wurtzite AlN in P6_3mc, manganese incorporated on the aluminum sublattice (Mn_Al), neutral, 4 unpaired electrons / DFT (r2SCAN) / off-center displacement of Mn: 0.02 Å
wurtzite GaN, manganese incorporated on the gallium sublattice (Mn_Ga), neutral, 4 unpaired electrons / DFT (r2SCAN) / off-center displacement of Mn: 0.01 Å
4H-SiC, manganese incorporated on the silicon sublattice (Mn_Si), 4H polytype, quasi-cubic (k) Si site, charge -2, 5 unpaired electrons / DFT (r2SCAN) / off-center displacement of Mn: 0.03 Å